{"formula": "Ti4Cu2C2N", "sg": "P-3m1", "xc": "DFT (r2SCAN)", "D_calc [g/cm3]": 5.72, "E_compound − E_competing phases [meV atom⁻¹]": 118, "atomisation energy per atom [eV per atom]": 6.03, "electronic density of states at the Fermi level N(EF) [per eV per atom]": 0.67}
{"formula": "Na2PtH4", "sg": "I4/mmm", "xc": "r2SCAN+rVV10", "D_calc [g/cm3]": 4.63, "atomisation energy per atom [eV per atom]": 2.96}
{"formula": "Os3Be", "sg": "P63/mmc", "xc": "DFT (r2SCAN)", "D_calc [g/cm3]": 18.52, "E_compound − E_competing phases [meV atom⁻¹]": 396, "atomisation energy per atom [eV per atom]": 6.78, "electronic density of states at the Fermi level N(EF) [per eV per atom]": 0.52}
{"formula": "ilmenite-type ZnGeO3", "sg": "R-3", "xc": "DFT (r2SCAN)", "D_calc [g/cm3]": 6.26, "E_compound − E_competing phases [meV atom⁻¹]": 16, "atomisation energy per atom [eV per atom]": 4.53}
{"formula": "elpasolite Cs2KAlF6", "xc": "DFT (r2SCAN)", "D_calc [g/cm3]": 4.25, "E_compound − E_competing phases [meV atom⁻¹]": -40, "atomisation energy per atom [eV per atom]": 4.57}
{"formula": "SnPO3F", "sg": "Pnma", "xc": "r2SCAN+rVV10", "D_calc [g/cm3]": 3.82, "E_compound − E_competing phases [meV atom⁻¹]": 30, "atomisation energy per atom [eV per atom]": 4.99}
{"formula": "Nb3Ni2Rh4B6", "sg": "P1", "xc": "DFT (r2SCAN)", "D_calc [g/cm3]": 9.01, "E_compound − E_competing phases [meV atom⁻¹]": 53, "atomisation energy per atom [eV per atom]": 6.39, "electronic density of states at the Fermi level N(EF) [per eV per atom]": 0.23}
{"formula": "LiTiIn2", "sg": "P4/mmm", "xc": "DFT (r2SCAN)", "D_calc [g/cm3]": 6.36, "E_compound − E_competing phases [meV atom⁻¹]": 28, "atomisation energy per atom [eV per atom]": 3.05, "electronic density of states at the Fermi level N(EF) [per eV per atom]": 0.44}
{"formula": "CuBS2", "sg": "I-42d", "xc": "r2SCAN+rVV10", "D_calc [g/cm3]": 4.12, "E_compound − E_competing phases [meV atom⁻¹]": -30, "atomisation energy per atom [eV per atom]": 4.61}
{"formula": "CaBeAsF", "sg": "R-3m", "xc": "DFT (r2SCAN)", "D_calc [g/cm3]": 3.69, "E_compound − E_competing phases [meV atom⁻¹]": 39, "atomisation energy per atom [eV per atom]": 4.45}
{"formula": "Tm2Ag4Zn3", "sg": "C2/m", "xc": "DFT (r2SCAN)", "D_calc [g/cm3]": 9.88, "E_compound − E_competing phases [meV atom⁻¹]": -34, "electronic density of states at the Fermi level N(EF) [per eV per atom]": 0.48}
{"formula": "TlSe-type In0.5Ga0.5Te", "xc": "r2SCAN+rVV10", "D_calc [g/cm3]": 6.12, "E_compound − E_competing phases [meV atom⁻¹]": 79, "atomisation energy per atom [eV per atom]": 3.02, "electronic density of states at the Fermi level N(EF) [per eV per atom]": 0.05}